Within PBEsol on HSE06 geometries, a regular C-C bond with added O (charge +2; 0.9 Å into the 4H-SiC from the interface at the Si face (0001) of 4H-SiC; nearest its centre are C at 1.1 Å, C at 1.1 Å and H at 1.7 Å) in a stack of SiO2 on the polar faces of 4H-SiC (model 4) (remark: atoms' shifts narrowly missed their lab check; one small model of the interface; atoms move off their sites; the passivant doesn't stay bonded at the defect; a bond of the stack has broken; the named bond stays whole, and another breaks) is found to have a defect-induced Si 2p core-level binding-energy shift without final-state effects, for an individual atom 3.6 Å from the defect centre of 0.89 eV, a defect-induced O 1s core-level binding-energy shift without final-state effects, for an individual atom 4.0 Å from the defect centre of 0.82 eV, a defect-induced C 1s core-level binding-energy shift without final-state effects, for an individual atom 4.0 Å from the defect centre of 0.87 eV, a defect-induced C 1s core-level binding-energy shift without final-state effects, for an individual atom 4.1 Å from the defect centre of 0.88 eV, a defect-induced C 1s core-level binding-energy shift without final-state effects, for an individual atom 4.3 Å from the defect centre of 0.62 eV and a defect-induced C 1s core-level binding-energy shift without final-state effects, for an individual atom 4.4 Å from the defect centre of 0.70 eV.
A surface N atom (bonded to 2 H and Si, and to Al of the adsorbate; donating an H bond to N; 0.4 Å below the adsorbate-free surface's top heavy atom) beside the adsorbed product of the step N-H* + AlCl3 → N-AlCl2* + HCl on low-cristobalite SiO2(101) covered with NH2 at an areal density of 4.9 nm⁻² (coverage 0.61 per nm²) was studied in HSE06 ΔSCF on r2SCAN+rVV10 geometries (remark: its lab check passed, but had no case like this; one of several forms of this termination; the surface is metastable, as it has a lower form; the product may have lower forms), where its N 1s core ionization energy (relative to the vacuum level of the surface with no adsorbate, calibrated using one experimental peak) equals 404.54 eV.
The band of the Ga-O stretch of OH bonded to Ga (mixed with the antisymmetric Ga-O stretch of OH bonded to two Ga; the 2nd highest in wavenumber of 3 such; 2 modes per cell) on hydroxylated β-Ga2O3(010), with 5.8 terminal OH and 5.8 bridging OH per nm² (1.4 nm² cell) was studied in r2SCAN+rVV10 (remark: noisy force constants; less sure, as it couples to atoms that were held), where its contribution of the assigned motion to the band equals 65 %.
Within RPBE//r2SCAN+rVV10, the reaction Si-H* + InMe2(dmp) → Si-InMe(dmp)* + CH4 (ligand exchange on a hydrogen-ended surface; dmp = 3-dimethylaminopropyl) on Si(100)-(2×1), with one H on each dimer atom (1.18 nm² cell) (remark: not checked against measurements) is found to have an energy change on reactant adsorption (adsorbed minus separated) of 0.41 eV, a final-state energy with the by-product desorbed, referenced to the isolated reactants of -0.78 eV, an E(separated products) − E(separated reactants) at the best site found of -0.77 eV and an energy of the adsorbed products relative to the separated reactants, prior to desorption of -0.14 eV.
Within r2SCAN+rVV10, a freestanding Hf0.5Zr0.5O2 membrane with (101) faces and 8 cation layers, derived from the polar oIII polymorph (Pca2_1) (polar axis c, Hf and Zr in alternate planes, 1×2 cell, with 1 × (O²⁻ added on the positive face and O²⁻ taken off on the negative face) per 74 Å² cell) (remark: not checked against measurements) is found to have a bulk-referenced out-of-plane strain between cation planes 7 and 8 (labeled from the face with positive bound polarization charge) of -8.4 %.
An O atom (bonded to 2 In and 2 Zn; 3.28 Å from the defect) at an O vacancy holding two H (charge 0; as two H on metals; the missing O was bonded to 3 In and 1 Zn; nearest metals In at 1.7 Å, Zn at 2.3 Å, In at 2.4 Å, In at 2.7 Å and In at 3.6 Å) in amorphous indium zinc oxide with an atomic In:Zn ratio of 1:3 was studied in LAK on r2SCAN geometries (remark: such values missed their lab check; a learned potential made the glass), where its C_Q(¹⁷O) equals 2.11 MHz.
Within HSE06 on r2SCAN geometries, B on Si's site at the perfect screw dislocation in SiC (F-43m) (Burgers vector 1/2⟨110⟩, line along ⟨110⟩, core structure: glide set, reconstructed with a double period, one defect per 12.3 Å of line) (remark: not checked against measurements) is found to have a most stable charge state at the dislocation core with the Fermi level at mid-gap of 1 e, a most stable charge state in the bulk with the Fermi level at mid-gap of -1 e, a charge transition level ε(+1/0) at the dislocation core, relative to the bulk VBM of 1.61 eV, a charge transition level ε(0/-1) at the dislocation core, relative to the bulk VBM of 1.88 eV and a Fermi level above the bulk VBM at which the defect in the bulk changes between charge states 0 and -1 of 0.39 eV.
Interstitial Ge in V2N (P-31m) was studied in RPBE on r2SCAN geometries (remark: not checked against measurements), where its Ge defect formation energy (reference: elemental bulk Ge) equals 4.77 eV.
Within r2SCAN meta-GGA, the recoil ejection of GeCl from the surface of clean Ge(100)-p(2×2) buckled-dimer surface after addition of 3.1 HCl per nm² (kick along the outward normal to the group GeCl as a whole, which has 3 Ge-Ge bonds to the surface and whose Ge lies 2.03 Å below the highest atom, 1.28 nm² cell at 0 K) (remark: this method missed its lab check on differences between elements' cohesive energies) is found to have an energy required to fully detach neutral GeCl without re-optimisation of either fragment of 5.10 eV.
Within LC-ωPBE-D3(BJ)/SMD//B3LYP-D4, Ge–Si bond cleavage in GeH2F-SiH3 (a cluster model of SiGe) by OH⁻ in aqueous solution (3 further explicit waters, etchant at 1 mol/L, associative path) (remark: this method missed its lab check; ωB97M-V's barriers for Ge and SiGe are far above those from measured etch rates) is found to have a Δ‡G at 25 °C (greatest increase from the reactants or any preceding local minimum) of 106.3 kJ/mol and a log10 of the pseudo-first-order Eyring rate constant per bond in s⁻¹ at 25 °C and 1 mol/L etchant of -5.8.
Within r2SCAN meta-GGA, an O atom (bonded to 2 In and 1 Zn; 3.41 Å from the defect) at an O vacancy with one H 2.0 Å away (charge -1; as H on metal; the missing O was bonded to 1 In and 3 Zn; the metals nearest to the vacant site are In at 1.6 Å, Zn at 1.9 Å, Zn at 2.1 Å, Zn at 2.6 Å and Zn at 3.3 Å) in amorphous In-Zn oxide (In:Zn = 1:1) (remark: not checked against measurements; a learned potential made the glass; it may ionize in a larger cell; metals trap two of the electrons, and in HSE06 such forms are almost never as stable as charge +1; without the cell's charged background, about 0.2 eV higher per unit of positive charge; with the core hole its sign may differ) is found to have an initial-state O 1s binding energy relative to the average for oxygen in the defect-free film of -0.64 eV and an O 1s BE shift (initial state only, same atom, defective minus pristine) of 0.00 eV.
an adsorbed Cl atom on the Si-terminated NiSi2(111) surface precovered with 5.2 CH3/nm² (1.15 nm² cell) was studied in rev-vdW-DF2, where its net QTAIM charge on the adsorbate equals -0.73 e, its work function change upon adsorption, ΔΦ equals 0.19 eV and its highest harmonic vibrational frequency of the adsorbate equals 270 cm⁻¹.
Within r2SCAN meta-GGA, a gallium–vacancy defect pair (Ga(Al)–v(O)) in alpha-Al2O3 (net spin 1 μB at charge +1 and 0 μB at charge 0) (remark: one charge is never the lowest (negative U); such energies were too low in their lab check) is found to have a vertical photoluminescence energy for electron capture at charge +1 of 2.93 eV, a vertical excitation energy from the defect level to the CBM, initial charge state 0 of 6.42 eV, a vertical emission energy for radiative capture of a hole by the defect in charge state 0 of 0.73 eV and a vertical photoionization energy for hole emission from charge state +1 of 4.22 eV.
A beryllium–magnesium defect pair (Be(Al)–Mg(Al)) in wurtzite AlN (charge -1, spin 1/2, about Cs symmetry, nucleus: Al with 4 N at 1.87 to 1.90 Å, 1.9 Å from the atom with the most spin, mean of 2 alike) was studied in r2SCAN on HSE06 geometries (remark: the isotropic part lacks core polarization), where its a_iso(²⁷Al) equals -24.6 MHz and its ²⁷Al dipolar hyperfine coupling b (A_∥ = a_iso + 2b) equals 0.58 MHz.
Within rev-vdW-DF2, parallel bilayer GaSe with AbbA BccB stacking (under a vertical pressure of 1 GPa, sites lettered from the bottom, anions in capitals) (remark: not checked against measurements) is found to have a ΔV (top vacuum − bottom vacuum) of -33.7 mV, an interlayer shear phonon frequency with the layers treated as rigid of 16.7 cm⁻¹, a layer-breathing mode (LBM) frequency for rigid layers of 31.2 cm⁻¹ and a mean on-site electrostatic potential of the top layer with respect to that of the bottom layer of -34.6 mV.
a ferroelectric Pca2_1 Hf0.5Zr0.5O2(001) film sandwiched between Mo(110) electrodes under short-circuit conditions (8 cation planes thick, ordered alloy, bcc Mo strained to fit the film, abrupt single-domain model, polarization counted from cubic fluorite, with Ti in place of the metal of the electrode's first plane at its top interface, polarized away from the top interface) was studied in r2SCAN+rVV10 (remark: not checked against measurements), where its change of the top interface's conduction-band barrier relative to the unmodified interface equals -0.51 eV.
A substitutional platinum impurity at the gallium site in zinc-blende GaP (F-43m, cubic) (charge +1, spin 1, about Cs symmetry, nucleus: P with 1 Pt at 2.32 Å and 3 Ga at 2.37 to 2.41 Å, 2.32 Å from the atom with the most spin, mean of 2 alike) was studied in HSE06 hybrid DFT (remark: the ground state is unsure), where its Voronoi spin population of the atom equals 0.216 electrons, its net s-electron spin within the atom's projector augmented-wave sphere equals 0.007 electrons, its p-orbital spin population in the atom's PAW sphere equals 0.109 electrons and its d contribution to the site's PAW-sphere spin magnetisation equals 0.006 electrons.
Within r2SCAN meta-GGA, an O atom (bonded to 1 Ga and 2 Zn; 3.83 Å from the defect) at interstitial H (charge +1; as a hydroxyl; nearest metals Zn at 2.5 Å, Ga at 2.5 Å, Zn at 2.5 Å, Zn at 2.6 Å and Ga at 2.8 Å) in amorphous Ga-Zn oxide (Ga:Zn = 1:1) (remark: such values missed their lab check; a learned potential made the glass; includes a lasting rearrangement of the glass) is found to have a C_Q(¹⁷O) of 5.07 MHz and an electric field gradient asymmetry parameter of 0.78.
a single Cu adatom on two layers of pseudomorphic Au on Ru(0001) was studied in transition-state theory on RPBE with r2SCAN+rVV10's prefactor (remark: not checked against measurements; the adatom is metastable, as it's lower once it enters or rearranges the surface; the added element's arrangement is assumed; the prefactor is assumed, and may be tenfold off), where its rate per path of the adatom exchange mechanism with a surface-layer atom at 25 °C equals 9.6 s⁻¹, its rate per path of the adatom exchange mechanism with a surface-layer atom at 100 °C equals 1900 s⁻¹, its rate per path of the adatom exchange mechanism with a surface-layer atom at 250 °C equals 810000 s⁻¹ and its rate per path of the adatom exchange mechanism with a surface-layer atom at 400 °C equals 2.3e+07 s⁻¹.
Na-substituted wurtzite Zn0.67Mg0.33O, 8.33% on cation sites, with 4.17% of O sites vacant to compensate (stress-free, one quasi-random Zn28Mg16Na4O46 cell) was studied in HSE06 hybrid DFT (remark: not checked against measurements), where its kt2 (electromechanical coupling) equals 13.2 %.
Cu substituting for In near the a-HfO2/a-In3GaZn2O8 interface (0.6 Å into the amorphous In3GaZn2O8 from interface 2, at a site bonded to 6 O) was studied in HSE06 hybrid DFT (remark: one site in one model; includes a wider rearrangement of the stack; involves a charge at which the stack's own anions bond to each other; not converged with the cell's size), where its thermodynamic transition level ε(+1/0) relative to the valence band maximum of amorphous In3GaZn2O8 equals 1.08 eV, its CTL (+1/0) depth below the a-In3GaZn2O8 CBM equals 1.19 eV, its thermodynamic transition level ε(+1/0) relative to the valence band maximum of amorphous HfO2 equals 1.07 eV and its CTL (+1/0) depth below the a-HfO2 CBM equals 4.49 eV.
The band of the skeletal bend at C bonded to two C, Mo and N (mixed with the Mo-C stretch of C bonded to two C, Mo and N; the highest in wavenumber of 3 such; one mode per cell) at the reacting site after the step aniline → NHPh* + H* (aniline dissociates at a bond to H) on clean Mo(110) surface (1.1 nm² cell) was studied in r2SCAN+rVV10 (remark: the product may have lower forms), where its contribution of the assigned motion to the band equals 44 %.
Within LAK on r2SCAN geometries, R3m InGaZnO4 with 11.1% of the In atoms replaced by Re (1.4×10²¹ cm⁻³) (crystal with Ga and Zn in separate layers, periodic array of neutral dopants, at the undoped r2SCAN lattice, no spin-orbit coupling) (remark: not checked against measurements) is found to have a carrier group velocity at the Fermi surface divided by that of the pristine host band, corrected for the array's zone folding of 0.94, a spectral weight retained by the unfolded band at E_F of 94 %, a Re character of the band at the Fermi surface of 3.9 % and a percentage contribution of the replaced atom to the undoped band at the Fermi level of 2.9 %.
Within HSE06 hybrid DFT, an intact O site in the near-interface region of HfO2 on Si(001) (1.2 Å into the amorphous HfO2 from interface 2, the lower (001) face of Si against HfO2, total charge +1, reaction: H in a bond of the channel → H on the interface's O) (remark: one path at one site in one model; the reactants have a lower arrangement; not checked against measurements) is found to have a barrier for the forward reaction of 1.13 eV and an energy of reaction (final minus initial state) of -0.77 eV.